Simulation summary

r2SCAN meta-GGA run on Rb2Ba22Si8O39 (P4/m) finished: enthalpy of formation = -3.08 eV per atom
HSE06 hybrid DFT run on HfGe2O6 (C2/c) finished: enthalpy of formation = -2.33 eV per atom
r2SCAN meta-GGA run on Bi31RuO48 (R3) finished: enthalpy of formation = -1.22 eV per atom
r2SCAN meta-GGA run on AuIn3O6 (P-1) finished: enthalpy of formation = -1.40 eV per atom
r²SCAN+rVV10 run on Nb4SiSe8 (P63mc) finished: enthalpy of formation = -0.88 eV per atom
r²SCAN+rVV10 run on RbMgBi (P4/nmm) finished: enthalpy of formation = -0.62 eV per atom
r2SCAN meta-GGA run on Na3PtAg2Sn3 (Pnma) finished: enthalpy of formation = -0.28 eV per atom
r2SCAN meta-GGA run on KSbP2S6 (P21) finished: enthalpy of formation = -0.58 eV per atom
r²SCANh run on La7ThTa7SiO32 (P1) finished: enthalpy of formation = -3.52 eV per atom
r²SCAN+rVV10 run on Cu3Se2S (P63/mmc) finished: enthalpy of formation = -0.23 eV per atom
r2SCAN meta-GGA run on YZr2N (P-3m1) finished: enthalpy of formation = -0.93 eV per atom
r2SCAN meta-GGA run on ScInAl2O6 (P-3m1) finished: enthalpy of formation = -3.06 eV per atom
r²SCAN+rVV10 run on AgBe6Au11O24 (Cm) finished: enthalpy of formation = -0.92 eV per atom
r2SCAN meta-GGA run on LaBiAl2O6 (Cmc21) finished: enthalpy of formation = -2.93 eV per atom
r2SCAN meta-GGA run on SrScGaSiO6 (P21/c) finished: enthalpy of formation = -3.14 eV per atom
r2SCAN meta-GGA run on Sc15VRu8Pt8 (F-43m) finished: enthalpy of formation = -0.97 eV per atom
r2SCAN meta-GGA run on MnNi23Sn8 (Amm2) finished: enthalpy of formation = -0.13 eV per atom
r²SCAN+rVV10 run on rocksalt RbBr finished: enthalpy of formation = -1.98 eV per atom [measured: formation enthalpy = -394.59 kJ/mol (298 K)]
r2SCAN meta-GGA run on LiC2 (P6/mmm) finished: enthalpy of formation = 0.15 eV per atom
r²SCAN+D4 run on GeSe2 (P21/c) finished: enthalpy of formation = -0.30 eV per atom [measured: GeSe2 (phase not stated): formation enthalpy = -93.2 kJ/mol (298.15 K)]
r²SCAN+U run on CaPbV2O8 (Pnnm) finished: enthalpy of formation = -2.27 eV per atom
r2SCAN meta-GGA run on Mn3Os2Si (Immm) finished: enthalpy of formation = -0.23 eV per atom
r²SCAN+rVV10 run on Mg3Zn11O14 (R3) finished: enthalpy of formation = -1.90 eV per atom
rev-vdW-DF2 run on TiSn27O42 (R3) finished: enthalpy of formation = -1.65 eV per atom
r²SCAN+rVV10 run on Zr3TiIn4Si6Te2 (Pm) finished: enthalpy of formation = -0.55 eV per atom
r2SCAN meta-GGA run on Ag3Nb4O12 (R3) finished: enthalpy of formation = -2.16 eV per atom
r2SCAN meta-GGA run on Zr2Nb2C3As (P63/mmc) finished: enthalpy of formation = -0.87 eV per atom
r2SCAN meta-GGA run on Li4CaO (P3m1) finished: enthalpy of formation = -1.00 eV per atom
r2SCAN meta-GGA run on La2CdP4 (P21) finished: enthalpy of formation = -1.08 eV per atom
r²SCAN+rVV10 run on KSbO2 (C2/c) finished: enthalpy of formation = -1.70 eV per atom
r2SCAN meta-GGA run on Ni2PtCu2Al5 (R-3m) finished: enthalpy of formation = -0.59 eV per atom
r2SCAN meta-GGA run on Bi2Mg4O9 (Pbcn) finished: enthalpy of formation = -2.02 eV per atom